Computed values

- fluorine-terminated rutile SnO2(110) at 9.3 F nm⁻², reaction Sn* + 4 F* + 2 H2(g) → Sn vacancy + SnH2F2(g) + 2 HF(g) at a top Sn atom (originally bonded to 5 O and 1 F), surface area of 1.29 nm² per cell: ωB97M-V//r²SCAN+rVV10 (remark: r2SCAN+rVV10 missed its lab check on which materials etch; sensitive to the slab's thickness) overall reaction energy per removed atom 6.29 eV
- GaF3(01-12) at its fivefold site, reaction Ga* + 3 F* + 2 Hhfac(g) → Ga vacancy + GaF(hfac)2(g) + 2 HF(g) at a top Ga atom (originally bonded to 5 F), 2.01 nm² cell: rev-vdW-DF2//r²SCAN+rVV10 (remark: r2SCAN+rVV10 missed its lab check on which materials etch) overall reaction energy per removed atom 2.95 eV
- (001)-oriented SnF4 surface, reaction Sn* + 4 F* + 3 Hacac(g) → Sn vacancy + SnF(acac)3(g) + 3 HF(g) at a top Sn atom (originally bonded to 6 F), surface area of 1.65 nm² per cell: HSE06-D3(BJ)//r²SCAN+rVV10 (remark: r2SCAN+rVV10 missed its lab check on which materials etch) overall reaction energy per removed atom 3.86 eV
- bulk crystalline ZnF2 (P42/mnm), etch reaction ZnF2(s) + HI(g) → ZnFI(g) + HF(g): HSE06-D3(BJ)//r²SCAN+rVV10 (remark: only r2SCAN+rVV10 has a lab check's verdict) overall reaction energy per removed atom 1.54 eV
- (01-12)-oriented InF3 surface, reaction In* + 3 F* + HCl(g) → In vacancy + InF2Cl(g) + HF(g) at a top In atom (originally bonded to 6 F), surface area of 1.17 nm² per cell: ωB97M-V//r²SCAN+rVV10 (remark: r2SCAN+rVV10 missed its lab check on which materials etch) overall reaction energy per removed atom 4.22 eV
- fluorine-terminated m-HfO2(-111) with a F surface density of 18.3 nm⁻², reaction Hf* + 4 F* + 3 SiCl4(g) → Hf vacancy + HfFCl3(g) + 3 SiFCl3(g) at a top Hf atom (originally bonded to already come out onto the surface, 6.3 Å from its site, and has 6 F), with surface reconstruction, 1.31 nm² surface cell: r²SCAN+rVV10 (remark: this method missed its lab check on which materials etch; the surface has many rebuilt forms, and lower ones may exist; the surface is metastable, as it has a lower form) overall reaction energy per removed atom 1.79 eV
- β-ZrF4(100), reaction Zr* + 4 F* + 3 Sn(acac)2(g) → Zr vacancy + ZrF(acac)3(g) + 3 SnF(acac)(g) at a top Zr atom (originally bonded to 6 F), 1.54 nm² cell: ωB97M-V//r²SCAN+rVV10 (remark: r2SCAN+rVV10 missed its lab check on which materials etch) overall reaction energy per removed atom 2.63 eV
- non-crystalline HfOF2, reaction Hf* + 4 F* + 3 SiCl4(g) → Hf vacancy + HfFCl3(g) + 3 SiFCl3(g) at a top Hf atom (originally bonded to 6 F), surface area of 1.39 nm² per cell: RPBE//r²SCAN+rVV10 (remark: r2SCAN+rVV10 missed its lab check on which materials etch; one site of one small amorphous model) overall reaction energy per removed atom 0.04 eV
- fivefold-coordinated site on the α-AlF3 (01-12) surface, reaction Al* + 3 F* + 3 CH4(g) → Al vacancy + Al(CH3)3(g) + 3 HF(g) at a top Al atom (originally bonded to 5 F), surface area of 1.92 nm² per cell: r²SCAN+rVV10 (remark: this method missed its lab check on which materials etch) overall reaction energy per removed atom 11.67 eV
- fluorinated α-Al2O3(0001), with 15.3 F per nm², reaction Al* + 3 F* + 2 H2O(g) → Al vacancy + AlF(OH)2(g) + 2 HF(g) at a top Al atom (originally bonded to 3 O and 3 F), 1.37 nm² cell: ωB97M-V//r²SCAN+rVV10 (remark: r2SCAN+rVV10 missed its lab check on which materials etch) overall reaction energy per removed atom 5.57 eV
- Co(0001) with an adatom, reaction Co* + 2 Hacac(g) → Co(acac)2(g) + H2(g) at the added Co atom (originally bonded to 3 Co), 1.31 nm² cell: rev-vdW-DF2//r²SCAN+rVV10 (remark: not checked against measurements; another spin state is close in energy) overall reaction energy per removed atom 0.07 eV
- LaCl3(10-10), reaction La* + 3 Cl* + 2 iPrOH(g) → La vacancy + LaCl(OiPr)2(g) + 2 HCl(g) at a top La atom (originally bonded to 8 Cl), 1.96 nm² cell: HSE06-D3(BJ)//r²SCAN+rVV10 (remark: r2SCAN+rVV10 missed its lab check on which materials etch) overall reaction energy per removed atom 6.13 eV
- fluorinated β-Ga2O3(010), with 11.6 F per nm², reaction Ga* + 3 F* + H2(g) → Ga vacancy + GaHF2(g) + HF(g) at a top Ga atom (originally bonded to 3 F and 2 O), 1.37 nm² cell: rev-vdW-DF2//r²SCAN+rVV10 (remark: r2SCAN+rVV10 missed its lab check on which materials etch; the surface is metastable, as it has a lower form) overall reaction energy per removed atom 4.24 eV
- ScF3(100) surface at its five-coordinated site, reaction Sc* + 3 F* + Ga(NMe2)3(g) → Sc vacancy + ScF2(NMe2)(g) + GaF(NMe2)2(g) at a top Sc atom (originally bonded to 5 F), surface area of 1.62 nm² per cell: rev-vdW-DF2//r²SCAN+rVV10 (remark: r2SCAN+rVV10 missed its lab check on which materials etch; the vacancy's form may be peculiar to r2SCAN+rVV10) overall reaction energy per removed atom 5.51 eV
- bulk crystalline ZrF4 (C2/c), etch reaction ZrF4(s) + THF(g) → ZrF4(THF)(g): rev-vdW-DF2//r²SCAN+rVV10 (remark: only r2SCAN+rVV10 has a lab check's verdict) overall reaction energy per removed atom 1.00 eV
- Cl-terminated m-HfO2(-111) (9.2 Cl nm⁻²), reaction Hf* + 4 Cl* + 2 C2H6(g) → Hf vacancy + HfCl2(C2H5)2(g) + 2 HCl(g) at a top Hf atom (originally bonded to 4 O and 3 Cl), surface area of 1.31 nm² per cell: ωB97M-V//r²SCAN+rVV10 (remark: r2SCAN+rVV10 missed its lab check on which materials etch; includes the strain of a crowded layer; may include a rearrangement of the surface) overall reaction energy per removed atom 6.10 eV
- pristine MgO(100) surface, reaction Mg* + 2 H(Me2amd)(g) → Mg vacancy holding 2 H + Mg(Me2amd)2(g) (Me2amd = N,N'-dimethylacetamidinate) at a top Mg atom (originally bonded to 5 O), surface area of 1.41 nm² per cell: rev-vdW-DF2//r²SCAN+rVV10 (remark: r2SCAN+rVV10 missed its lab check on which materials etch) overall reaction energy per removed atom 1.59 eV
- (0001)-oriented LaF3 surface, reaction La* + 3 F* + H2(g) → La vacancy + LaHF2(g) + HF(g) at a top La atom (originally bonded to 9 F), surface area of 1.33 nm² per cell: HSE06-D3(BJ)//r²SCAN+rVV10 (remark: r2SCAN+rVV10 missed its lab check on which materials etch) overall reaction energy per removed atom 8.20 eV
- fluorinated hexagonal wurtzite (P6_3mc) ZnO(10-10) with 11.9 F/nm², reaction Zn* + 2 F* + 2 C2H6(g) → Zn vacancy + Zn(C2H5)2(g) + 2 HF(g) at a top Zn atom (originally bonded to 4 F and 1 O), surface area of 1.34 nm² per cell: ωB97M-V//r²SCAN+rVV10 (remark: r2SCAN+rVV10 missed its lab check on which materials etch; the surface is metastable, as it has a lower form) overall reaction energy per removed atom 4.64 eV
- bulk crystalline MgCl2 (R-3m), etch reaction MgCl2(s) + 2 CH3CN(g) → MgCl2(CH3CN)2(g): HSE06-D3(BJ)//r²SCAN+rVV10 (remark: only r2SCAN+rVV10 has a lab check's verdict) overall reaction energy per removed atom 0.87 eV
- (10-14)-oriented MnCl2 surface, reaction Mn* + 2 Cl* + TMEDA(g) → Mn vacancy + MnCl2(TMEDA)(g) (TMEDA = tetramethylethylenediamine) at a top Mn atom (originally bonded to 5 Cl), surface area of 1.58 nm² per cell: r²SCAN+rVV10 (remark: not checked against measurements) overall reaction energy per removed atom 0.73 eV
- bulk crystalline MgF2 (P42/mnm), etch reaction MgF2(s) + Hacac(g) → MgF(acac)(g) + HF(g): rev-vdW-DF2//r²SCAN+rVV10 (remark: only r2SCAN+rVV10 has a lab check's verdict) overall reaction energy per removed atom 3.07 eV
- bulk crystalline LiF (Fm-3m), etch reaction LiF(s) + pyridine(g) → LiF(py)(g) (py = pyridine): r²SCAN+rVV10 overall reaction energy per removed atom 2.05 eV
- NiCl2(10-14) with a single NiCl2 unit added, reaction Ni* + 2 Cl* + 2 NH3(g) → NiCl2(NH3)2(g) at the added Ni atom (originally bonded to 4 Cl), surface area of 1.44 nm² per cell: ωB97M-V//r²SCAN+rVV10 (remark: not checked against measurements; another spin state is close in energy) overall reaction energy per removed atom -0.82 eV